crystal  space group  system  experiment  theory  result
CuGaTe4Zn2  I-42m  temperature: 300  -  Boltzmann equation in PBEsol  average lattice thermal conductivity at 300 K from the Boltzmann transport equation (PBEsol) 12.18 W/(m K); smallest principal value of the PBEsol BTE lattice thermal conductivity tensor at 300 K 12.01 W/(m K); lattice thermal conductivity anisotropy κ_max/κ_min at 300 K (PBEsol, BTE) 1.02; mean frequency-normalised phonon broadening at 300 K from Boltzmann transport with the PBEsol functional 1.05 %; ratio of off-diagonal to total phonon thermal conductivity at 300 K in a PBEsol BTE calculation 1.13 %
chalcopyrite CuGaTe2  -  temperature: 300  thermal conductivity 0.064 W/(cm K) (chalcopyrite)  Boltzmann equation in PBEsol  average lattice thermal conductivity at 300 K from the Boltzmann transport equation (PBEsol) 12.93 W/(m K); smallest principal value of the PBEsol BTE lattice thermal conductivity tensor at 300 K 12.90 W/(m K); lattice thermal conductivity anisotropy κ_max/κ_min at 300 K (PBEsol, BTE) 1.00; mean frequency-normalised phonon broadening at 300 K from Boltzmann transport with the PBEsol functional 1.04 %; ratio of off-diagonal to total phonon thermal conductivity at 300 K in a PBEsol BTE calculation 1.42 %
CdMg2Se3  Cc  temperature: 300  -  Boltzmann equation in PBEsol  average lattice thermal conductivity at 300 K from the Boltzmann transport equation (PBEsol) 4.65 W/(m K); smallest principal value of the PBEsol BTE lattice thermal conductivity tensor at 300 K 4.35 W/(m K); lattice thermal conductivity anisotropy κ_max/κ_min at 300 K (PBEsol, BTE) 1.15; mean frequency-normalised phonon broadening at 300 K from Boltzmann transport with the PBEsol functional 1.20 %
GaKSb4  Pnma  temperature: 300  -  Boltzmann equation in PBEsol  average lattice thermal conductivity at 300 K from the Boltzmann transport equation (PBEsol) 0.95 W/(m K); smallest principal value of the PBEsol BTE lattice thermal conductivity tensor at 300 K 0.45 W/(m K); lattice thermal conductivity anisotropy κ_max/κ_min at 300 K (PBEsol, BTE) 4.25; mean frequency-normalised phonon broadening at 300 K from Boltzmann transport with the PBEsol functional 2.20 %; ratio of off-diagonal to total phonon thermal conductivity at 300 K in a PBEsol BTE calculation 8.00 %
tetragonal perovskite O3PbTi  -  temperature: 300  thermal conductivity 2 W/(m K) (single crystal)  Boltzmann equation in PBEsol  average lattice thermal conductivity at 300 K from the Boltzmann transport equation (PBEsol) 4.75 W/(m K); smallest principal value of the PBEsol BTE lattice thermal conductivity tensor at 300 K 3.24 W/(m K); lattice thermal conductivity anisotropy κ_max/κ_min at 300 K (PBEsol, BTE) 1.70; mean frequency-normalised phonon broadening at 300 K from Boltzmann transport with the PBEsol functional 3.99 %; ratio of off-diagonal to total phonon thermal conductivity at 300 K in a PBEsol BTE calculation 8.82 %
zinc-blende GaN  F-43m  temperature: 300  GaN (phase not stated): thermal conductivity 2.1 W/(cm K) (298 K, high-quality single crystal)  Boltzmann equation in PBEsol  average lattice thermal conductivity at 300 K from the Boltzmann transport equation (PBEsol) 215.61 W/(m K); smallest principal value of the PBEsol BTE lattice thermal conductivity tensor at 300 K 215.61 W/(m K); lattice thermal conductivity anisotropy κ_max/κ_min at 300 K (PBEsol, BTE) 1.00; mean frequency-normalised phonon broadening at 300 K from Boltzmann transport with the PBEsol functional 0.20 %; ratio of off-diagonal to total phonon thermal conductivity at 300 K in a PBEsol BTE calculation 1.00 %
Na2S2Zn  Ibam  temperature: 300, grain: 20  -  Boltzmann equation in PBEsol  average lattice thermal conductivity at 300 K from the Boltzmann transport equation (PBEsol) 1.22 W/(m K); smallest principal value of the PBEsol BTE lattice thermal conductivity tensor at 300 K 1.05 W/(m K); lattice thermal conductivity anisotropy κ_max/κ_min at 300 K (PBEsol, BTE) 1.46; mean frequency-normalised phonon broadening at 300 K from Boltzmann transport with the PBEsol functional 7.04 %; ratio of off-diagonal to total phonon thermal conductivity at 300 K in a PBEsol BTE calculation 21.37 %; average lattice thermal conductivity for a grain size of 20 nm at 300 K (BTE, PBEsol) 0.837 W/(m K)
Mg4ZnSe5  R3m  temperature: 300  -  Boltzmann equation in PBEsol  average lattice thermal conductivity at 300 K from the Boltzmann transport equation (PBEsol) 10.51 W/(m K); smallest principal value of the PBEsol BTE lattice thermal conductivity tensor at 300 K 8.65 W/(m K); lattice thermal conductivity anisotropy κ_max/κ_min at 300 K (PBEsol, BTE) 1.32; mean frequency-normalised phonon broadening at 300 K from Boltzmann transport with the PBEsol functional 0.91 %; ratio of off-diagonal to total phonon thermal conductivity at 300 K in a PBEsol BTE calculation 1.31 %
CsLiS2Zn  I-4m2  temperature: 300, grain: 50  -  Boltzmann equation in PBEsol  average lattice thermal conductivity at 300 K from the Boltzmann transport equation (PBEsol) 2.41 W/(m K); smallest principal value of the PBEsol BTE lattice thermal conductivity tensor at 300 K 1.46 W/(m K); lattice thermal conductivity anisotropy κ_max/κ_min at 300 K (PBEsol, BTE) 1.98; mean frequency-normalised phonon broadening at 300 K from Boltzmann transport with the PBEsol functional 2.00 %; ratio of off-diagonal to total phonon thermal conductivity at 300 K in a PBEsol BTE calculation 2.47 %; average lattice thermal conductivity for a grain size of 50 nm at 300 K (BTE, PBEsol) 1.51 W/(m K)
Ca3Ga2Ge4O14  C2  temperature: 300  -  Boltzmann equation in PBEsol  average lattice thermal conductivity at 300 K from the Boltzmann transport equation (PBEsol) 1.21 W/(m K); smallest principal value of the PBEsol BTE lattice thermal conductivity tensor at 300 K 1.07 W/(m K); lattice thermal conductivity anisotropy κ_max/κ_min at 300 K (PBEsol, BTE) 1.31; mean frequency-normalised phonon broadening at 300 K from Boltzmann transport with the PBEsol functional 6.55 %; ratio of off-diagonal to total phonon thermal conductivity at 300 K in a PBEsol BTE calculation 62.98 %
Mg4Te3S  Pmm2  temperature: 300  -  Boltzmann equation in PBEsol  average lattice thermal conductivity at 300 K from the Boltzmann transport equation (PBEsol) 5.53 W/(m K); smallest principal value of the PBEsol BTE lattice thermal conductivity tensor at 300 K 4.89 W/(m K); lattice thermal conductivity anisotropy κ_max/κ_min at 300 K (PBEsol, BTE) 1.36; mean frequency-normalised phonon broadening at 300 K from Boltzmann transport with the PBEsol functional 1.15 %; ratio of off-diagonal to total phonon thermal conductivity at 300 K in a PBEsol BTE calculation 1.33 %
AgGaMg2Se4  I-42m  temperature: 300  -  Boltzmann equation in PBEsol  average lattice thermal conductivity at 300 K from the Boltzmann transport equation (PBEsol) 2.29 W/(m K); smallest principal value of the PBEsol BTE lattice thermal conductivity tensor at 300 K 2.17 W/(m K); lattice thermal conductivity anisotropy κ_max/κ_min at 300 K (PBEsol, BTE) 1.08; mean frequency-normalised phonon broadening at 300 K from Boltzmann transport with the PBEsol functional 2.00 %; ratio of off-diagonal to total phonon thermal conductivity at 300 K in a PBEsol BTE calculation 4.41 %
ferroelectric Al2BaO4  -  temperature: 300  -  Boltzmann equation in PBEsol  average lattice thermal conductivity at 300 K from the Boltzmann transport equation (PBEsol) 1.36 W/(m K); smallest principal value of the PBEsol BTE lattice thermal conductivity tensor at 300 K 1.02 W/(m K); lattice thermal conductivity anisotropy κ_max/κ_min at 300 K (PBEsol, BTE) 2.01; mean frequency-normalised phonon broadening at 300 K from Boltzmann transport with the PBEsol functional 5.19 %; ratio of off-diagonal to total phonon thermal conductivity at 300 K in a PBEsol BTE calculation 62.18 %